DFT results

InAl3BSb5 (R3m) by mTASK → density of states N(E) averaged over approximately E_F ± 0.2 eV 0.025 states/eV per atom
InGaV2O8 (P-1) by r2SCAN → E_f -2.3 eV/atom